Calculated properties

| Compound | Symmetry | Case | Method | Remark | Result | observed |
|---|---|---|---|---|---|---|
| orthorhombic HfZr₂TiN₄ | Pmm2 | - | PW91 | - | density of states within about 0.2 eV of the Fermi level 0.375 states/eV per atom | - |
| tetragonal Hg₃SeTe₂ | I4̄m2 | - | PBEsol | doubtful | shear modulus (Hill average) 13.22 GPa; Young's modulus (Hill average) 36.11 GPa; elastic constant C11 68.15 GPa; elastic constant C12 27.71 GPa; elastic constant C13 39.45 GPa; elastic constant C33 53.71 GPa | - |
| ScGeBi3Se7 | P3m1 | - | r²SCAN+rVV10 | - | density 6.665 g/cm³; mean distance to the nearest neighbour 2.800 Å; lattice constant a 4.052 Å; lattice constant c 22.73 Å; mean distance from the Se site to its first shell of neighbours 2.892 Å | - |
| VTaAs₂Br₂ | - | isolated sheet, biaxially strained in plane by +1% | PBE | - | density of states within about 0.2 eV of the Fermi level 0.606 states/eV per atom; spin polarisation near the Fermi level -34.75 %; largest spin moment on one atom 1.127 μB | - |
| Ta3Co3Ge2Si | P-6 | - | revTPSS | - | density of states within about 0.2 eV of the Fermi level 0.723 states/eV per atom | - |
| VPtSSe3 | P3m1 | - | rev-vdW-DF2 | - | formation energy -0.55 eV/atom | - |
| SnSiO4 | C2221 | - | r2SCAN | - | calculated band gap 3.72 eV | - |
| monoclinic KYAg₈ | C2/m | - | PET-OMAD-S (machine-learned potential) | - | bulk modulus 58 GPa | - |
| monoclinic SiGe | Cm | ε = +3% along [100], all other strain components zero | PBEsol | doubtful: the gap is so narrow that the bands may be crossed or inverted | calculated band gap 0.09 eV | Si0.5Ge0.5 (alloy, amorphous): optical gap = 1.43 eV (film, hydrogenated a-Si,Ge:H, about 50 at.% Ge, magnetron sputtered, Tauc plot) |
| rhombohedral B₅AlN₆ | R3 | +1% axial strain in the [0001] direction | HSE06@PBE | - | calculated smallest direct gap 7.020 eV | - |
| monoclinic Sr₂ZrRuO₆ | C2/m | - | SevenNet-0 (machine-learned potential) | - | volume 13.5 Å³/atom | - |
| hexagonal WMo₃Se₈ | P6̄m2 | applied [0001]–[112̄0] shear of +3% | PBE+D3(BJ) | - | calculated smallest direct gap 1.366 eV | - |
| SnPtSe4 | P-3m1 | - | PBE | doubtful: it includes the strain energy of another functional's geometry | formation energy -0.31 eV/atom | - |
| FeMoPPb | Pm | - | PBE | - | density of states within about 0.2 eV of the Fermi level 0.535 states/eV per atom; spin polarisation near the Fermi level -30.71 %; largest spin moment on one atom 1.063 μB | - |
| AlAs | Cmcm | - | LDA | doubtful: it includes the strain energy of another functional's geometry | energy relative to the zinc blende structure 209.6 meV/atom | - |
| hexagonal Ti₃C₂Ge | P6₃/mmc | -3% axial strain in the [11̄00] direction | PET-OMAD-S (machine-learned potential) | - | volume 11.8 Å³/atom | - |
| monoclinic ZrCl₄ | P2/c | at the lattice parameters of SnCl₄ | PBE+D3(BJ) | without LO-TO splitting | highest zone-center phonon 396 cm-1 | - |
| orthorhombic In₂Ga₂SeTe₃ | Fmm2 | -1.2% biaxial strain parallel to (001) | PBE | - | lowest optical phonon at the zone centre (negative if imaginary) -69.52 cm⁻¹ | - |
| In6PAs3Sb2 | P3m1 | +2.4% biaxial strain in the (0001) plane | SevenNet-0 (machine-learned potential) | - | volume 25.5 Å³/atom | - |
| monoclinic InS | C2/m | - | PBE+D3(BJ) | - | lowest optical phonon at the zone centre (negative if imaginary) 54.15 cm⁻¹ | - |
| monoclinic Ni₄SiGe₃ | Pm | at 6 GPa | PET-OMAD-S (machine-learned potential) | - | volume 12.3 Å³/atom | - |
| trigonal Sc₅AlN₆ | P31m | at the lattice parameters of Ga₅AlN₆ | vdW-DF-cx | - | hole mass (harmonic mean over directions) 1.874 m_e | - |
| cubic Cs₂LiBiCl₆ | Fm3̄m | - | optB88-vdW | - | calculated smallest direct gap 3.941 eV | - |
| rhombohedral CdPO₃ | R3 | +2.4% axial strain in the [0001] direction | PBEsol | - | lattice constant a 5.561 Å; lattice constant c 18.86 Å; density 3.775 g/cm³; mean distance to the nearest neighbour 1.693 Å; shortest distance from O to its first shell of neighbours 1.494 Å; longest distance from O to its first shell of neighbours 1.620 Å | - |